{"formula": "Pt2NiCuAl6", "sg": "P3m1", "case": "neutral Pt interstitial, 30-atom cell", "xc": "HSE03", "electronic density of states near the Fermi level (within about 0.4 eV) [states/eV per atom]": 0.182}
{"formula": "CaVCrB6", "sg": "No. 44", "xc": "DFT (PBEsol)", "electronic density of states near the Fermi level (within about 0.4 eV) [states/eV per atom]": 0.370, "G_VRH [GPa]": 169.8, "Young's modulus E in the Hill approximation [GPa]": 403.2, "Γ-point frequency of the computational cell's topmost phonon branch [cm-1]": 892.8, "mixing energy relative to CaCr2B6 and CaV2B6 in the Immm structure [meV atom⁻¹]": 2.234, "isotropic Poisson ratio (VRH)": 0.187}
{"formula": "SrRu2SiP", "sg": "No. 107", "case": "Mn(Ru) defect, 1 in 10", "xc": "HSEsol", "electronic density of states near the Fermi level (within about 0.4 eV) [states/eV per atom]": 0.281, "spin polarization around the Fermi energy [%]": -10.61, "total spin moment m_s of the cell [μB]": 3.668, "maximum local spin moment [μB]": 3.810}
{"formula": "VMnIrNi", "sg": "Pmmm", "case": "neutral Ni vacancy, 32-atom cell", "xc": "DFT (LDA)", "electronic density of states near the Fermi level (within about 0.4 eV) [states/eV per atom]": 0.868, "spin polarization around the Fermi energy [%]": -0.08, "total spin moment m_s of the cell [μB]": 8.514, "maximum local spin moment [μB]": 1.503}
{"formula": "FePd7", "sg": "No. 225", "case": "Pd(Fe) (q = 0) defect, 32-atom cell", "xc": "hybrid DFT (HSE06)", "electronic density of states near the Fermi level (within about 0.4 eV) [states/eV per atom]": 0.541, "spin polarization around the Fermi energy [%]": -71.04, "total spin moment m_s of the cell [μB]": 22.4, "maximum local spin moment [μB]": 3.862}
{"formula": "D022 titanium trialuminide", "case": "Pt(Al) defect (site 2 of 2), 1 in 27", "xc": "r2SCAN+SOC", "electronic density of states near the Fermi level (within about 0.4 eV) [states/eV per atom]": 0.498}
{"formula": "CoPd2Cu3Sn2", "sg": "Pmmm", "xc": "BEEF-vdW", "electronic density of states near the Fermi level (within about 0.4 eV) [states/eV per atom]": 0.598}
{"formula": "Ti5TaIr2", "sg": "No. 115", "case": "Ir(Ti) (q = 0) defect (site 1 of 2), 32-atom cell", "xc": "rev-vdW-DF2", "electronic density of states near the Fermi level (within about 0.4 eV) [states/eV per atom]": 1.089}
{"formula": "Cu8GaSiGe", "sg": "No. 44", "xc": "hybrid DFT (HSE06)", "electronic density of states near the Fermi level (within about 0.4 eV) [states/eV per atom]": 0.222, "mixing energy relative to Cu8GaGe2 and Cu8GaSi2 in the Immm structure [meV atom⁻¹]": 0.267}
{"formula": "Ta2NbW5", "sg": "No. 115", "case": "Ti(Nb) defect, 1 in 4", "xc": "DFT (PBEsol)", "electronic density of states near the Fermi level (within about 0.4 eV) [states/eV per atom]": 0.594}
{"formula": "Pd2CuAl", "sg": "No. 139", "case": "Fe(Pd) defect, 25% Fe", "xc": "HISS", "electronic density of states near the Fermi level (within about 0.4 eV) [states/eV per atom]": 0.240, "spin polarization around the Fermi energy [%]": 7.15, "total spin moment m_s of the cell [μB]": 2.922, "maximum local spin moment [μB]": 3.085}
{"formula": "Pt8Al21", "sg": "No. 88", "case": "Co(Pt) defect (10-fold site), 1 in 16", "xc": "hybrid DFT (HSE06)", "electronic density of states near the Fermi level (within about 0.4 eV) [states/eV per atom]": 0.174}
{"formula": "Ba4PdAg3", "sg": "No. 25", "case": "Pt(Pd) defect, 1 in 4", "xc": "DFT (r2SCAN)", "electronic density of states near the Fermi level (within about 0.4 eV) [states/eV per atom]": 0.669}
{"formula": "CoPt4Ni3Si8", "sg": "No. 6", "xc": "optB88-vdW", "electronic density of states near the Fermi level (within about 0.4 eV) [states/eV per atom]": 0.263}
{"formula": "platinum", "case": "Nb(Pt) defect, 12.5% Nb", "xc": "hybrid DFT (HSE06)", "electronic density of states near the Fermi level (within about 0.4 eV) [states/eV per atom]": 0.697}
{"formula": "Mn3Co2Pt2Ni5", "sg": "No. 6", "xc": "DFT (PBEsol)", "electronic density of states near the Fermi level (within about 0.4 eV) [states/eV per atom]": 1.273, "spin polarization around the Fermi energy [%]": 18.45, "maximum local spin moment [μB]": 2.968}